Computed values

formula & symmetry & case & functional & remark & electron affinity [eV] & lab value \\
\hline
GaAs (gallium(III) arsenide) & - & (110) face, 14.2 Å film & DFT-PBE & - & 4.14 & electron affinity = 4.07 eV (single crystal, (110) face, photoelectric threshold minus gap) \\
Ge3AsP2 & - & 2D sheet & revPBE & doubtful & 3.82 & - \\
ordered InSe0.5S0.5 & P-3m1 & 2D sheet, 2 layers & HSE06@PBE & - & 4.59 & - \\
3R-WS2 & R3m & sheet, 1 layer & rev-vdW-DF2 & - & 4.01 & - \\